amorphous Ga-Zn oxide (Ga:Zn = 5:1), O atom (bonded to 3 Ga and 1 Zn; 3.70 Å from the defect) at interstitial H (charge -1; as H on metal; nearest metals Ga at 1.5 Å, Ga at 2.4 Å, Ga at 2.6 Å, Ga at 3.0 Å and Ga at 3.1 Å) / HSE06 on r²SCAN geometries (remark: such values missed their lab check; a learned potential made the glass; usually not the lowest form at this charge) / nuclear quadrupole coupling constant C_Q of ¹⁷O: 3.64 MHz
gallium zinc oxide (amorphous, 1 Ga per 2 Zn), O atom (bonded to 1 Ga and 2 Zn at 1.80 to 1.95 Å), pristine structure from quench run 7 / r²SCAN with semicore states (remark: such values missed their lab check; a learned potential made the glass) / nuclear quadrupole coupling constant C_Q of ¹⁷O: 4.97 MHz
a-In–Ga–Zn–O with cation ratio In:Ga:Zn = 5:1:3, O atom (neighbours Ga at 1.88 Å (which has 4 O), Zn at 1.89 Å (3 O), Zn at 1.93 Å (4 O); 2.51 Å from the defect) at an O vacancy holding one H (charge -1; as H on metal; the missing O was bonded to 2 In and 2 Zn; nearest metals In at 1.7 Å, In at 2.0 Å, Zn at 2.3 Å, Zn at 2.9 Å and Ga at 3.6 Å) / r²SCAN (remark: such values missed their lab check; a learned potential made the glass; it may ionize in a larger cell; metals trap two of the electrons, and in HSE06 such forms are almost never as stable as charge +1) / nuclear quadrupole coupling constant C_Q of ¹⁷O: 5.00 MHz / η (EFG): 0.65
indium gallium oxide (amorphous, 1 In per 2 Ga), O atom (bonded to 1 In and 2 Ga; 3.99 Å from the defect) at interstitial H (charge -1; as a hydroxyl; nearest metals Ga at 2.5 Å, In at 2.7 Å, Ga at 3.1 Å, In at 3.2 Å and Ga at 3.2 Å) / HSE06 on r²SCAN geometries (remark: such values missed their lab check; a learned potential made the glass; the structure isn't a minimum in HSE06; metals trap two of the electrons, and in HSE06 such forms are almost never as stable as charge +1; includes a lasting rearrangement of the glass) / nuclear quadrupole coupling constant C_Q of ¹⁷O: 6.06 MHz
indium gallium oxide (amorphous, 2 In per 1 Ga), O atom (bonded to 4 In; 3.60 Å from the defect) at interstitial H (charge +1; as a hydroxyl; nearest metals In at 2.6 Å, In at 2.8 Å, In at 2.8 Å, Ga at 3.3 Å and In at 3.6 Å) / HSE06 on r²SCAN geometries (remark: such values missed their lab check; a learned potential made the glass) / nuclear quadrupole coupling constant C_Q of ¹⁷O: 3.00 MHz
gallium zinc oxide (amorphous, 1 Ga per 5 Zn), O atom (bonded to 4 Zn; 3.10 Å from the defect) at interstitial H (charge -1; as a hydroxyl; nearest metals Zn at 2.2 Å, Zn at 2.3 Å, Zn at 2.3 Å, Zn at 2.4 Å and Zn at 2.5 Å) / HSE06 on r²SCAN geometries (remark: such values missed their lab check; a learned potential made the glass; it may ionize in a larger cell; metals trap two of the electrons, and in HSE06 such forms are almost never as stable as charge +1) / nuclear quadrupole coupling constant C_Q of ¹⁷O: -1.35 MHz
a-In–Ga–Zn–O with cation ratio In:Ga:Zn = 3:1:1, O atom (bonded to 1 In and 2 Zn; 3.04 Å from the defect) at interstitial H (charge +1; as a hydroxyl; nearest metals In at 2.6 Å, In at 2.6 Å, In at 2.6 Å, Ga at 2.7 Å and In at 2.8 Å) / r²SCAN (remark: such values missed their lab check; a learned potential made the glass; includes a lasting rearrangement of the glass) / nuclear quadrupole coupling constant C_Q of ¹⁷O: 5.48 MHz / η (EFG): 0.15
a-In–Ga–Zn–O with cation ratio In:Ga:Zn = 2:1:2, O atom (bonded to 1 In, 1 Ga and 1 Zn; to 2 In, 1 Ga and 1 Zn without the defect; 2.38 Å from the defect) at an O vacancy (charge +2; the missing O was bonded to 2 In and 1 Zn; nearest metals In at 2.3 Å, Zn at 2.6 Å, Zn at 2.8 Å, In at 2.9 Å and Zn at 3.2 Å) / HSE06 on r²SCAN geometries (remark: such values missed their lab check; a learned potential made the glass) / nuclear quadrupole coupling constant C_Q of ¹⁷O: 4.60 MHz
a-Ga2O3, O atom (bonded to 3 Ga at 1.86 to 1.90 Å) (the 3rd highest in coupling of 4 such), pristine structure from quench run 7 / LAK on r²SCAN geometries (remark: such values missed their lab check; a learned potential made the glass) / nuclear quadrupole coupling constant C_Q of ¹⁷O: 5.69 MHz
amorphous In-Ga-Zn oxide (In:Ga:Zn = 2:3:1), O atom (bonded to 1 In and 2 Ga at 1.85 to 2.11 Å), defect-free, quenched sample 5 / LAK on r²SCAN geometries (remark: such values missed their lab check; a learned potential made the glass) / nuclear quadrupole coupling constant C_Q of ¹⁷O: -2.76 MHz
indium zinc oxide (amorphous, 1 In per 2 Zn), O atom (bonded to 2 In and 1 Zn; to 2 In and 2 Zn without the defect; 2.71 Å from the defect) at interstitial H (charge +1; as a hydroxyl; nearest metals Zn at 2.3 Å, In at 2.7 Å, Zn at 2.8 Å, In at 2.9 Å and Zn at 3.0 Å) / LAK on r²SCAN geometries (remark: such values missed their lab check; a learned potential made the glass; includes a lasting rearrangement of the glass) / nuclear quadrupole coupling constant C_Q of ¹⁷O: 4.77 MHz
gallium zinc oxide (amorphous, 1 Ga per 1 Zn), O atom (bonded to 2 Ga and 1 Zn; 2.02 Å from the defect) at an O vacancy holding two H (charge +2; as one H on metal and a hydroxyl; the missing O was bonded to 2 Ga and 1 Zn; nearest metals Ga at 1.9 Å, Ga at 1.9 Å, Ga at 3.5 Å, Zn at 3.8 Å and Ga at 3.8 Å) / LAK on r²SCAN geometries (remark: such values missed their lab check; a learned potential made the glass; includes a lasting rearrangement of the glass) / nuclear quadrupole coupling constant C_Q of ¹⁷O: 3.54 MHz
a-In–Ga–Zn–O with cation ratio In:Ga:Zn = 1:1:4, O atom (bonded to 1 Ga and 2 Zn; to 1 Ga and 3 Zn without the defect; 3.79 Å from the defect) at interstitial H (charge -1; as a hydroxyl; nearest metals Ga at 2.5 Å, Zn at 2.6 Å, Zn at 2.6 Å, Zn at 2.9 Å and Ga at 2.9 Å) / LAK on r²SCAN geometries (remark: such values missed their lab check; a learned potential made the glass; it may ionize in a larger cell; metals trap two of the electrons, and in HSE06 such forms are almost never as stable as charge +1) / nuclear quadrupole coupling constant C_Q of ¹⁷O: -3.46 MHz
indium zinc oxide (amorphous, 1 In per 5 Zn), O atom (bonded to 3 In and 1 Zn; 3.24 Å from the defect) at interstitial H (charge +1; as a hydroxyl; nearest metals Zn at 2.4 Å, Zn at 2.4 Å, Zn at 2.6 Å, Zn at 2.6 Å and In at 2.7 Å) / r²SCAN (remark: such values missed their lab check; a learned potential made the glass) / nuclear quadrupole coupling constant C_Q of ¹⁷O: 1.52 MHz / η (EFG): 0.67
a-In–Ga–Zn–O with cation ratio In:Ga:Zn = 3:2:1, O atom (neighbours In at 2.06 Å (which has 6 O), In at 2.06 Å (6 O), In at 2.13 Å (6 O); 3.76 Å from the defect) at interstitial H (charge -1; as H on metal; nearest metals Ga at 1.5 Å, In at 2.3 Å, Ga at 3.4 Å, Ga at 3.7 Å and Zn at 3.8 Å) / HSE06 on r²SCAN geometries (remark: such values missed their lab check; a learned potential made the glass; usually not the lowest form at this charge; includes a lasting rearrangement of the glass) / nuclear quadrupole coupling constant C_Q of ¹⁷O: 4.68 MHz / η (EFG): 0.44
indium gallium oxide (amorphous, 1 In per 1 Ga), O atom (bonded to 3 In; 2.70 Å from the defect) at an O vacancy with one H 3.7 Å away (charge -1; as H on metal; the missing O was bonded to 1 In and 2 Ga; the metals nearest to the vacant site are In at 1.5 Å, In at 2.0 Å, In at 2.4 Å, In at 3.3 Å and Ga at 3.3 Å) / LAK on r²SCAN geometries (remark: such values missed their lab check; a learned potential made the glass; it may ionize in a larger cell; metals trap two of the electrons, and in HSE06 such forms are almost never as stable as charge +1) / nuclear quadrupole coupling constant C_Q of ¹⁷O: 4.55 MHz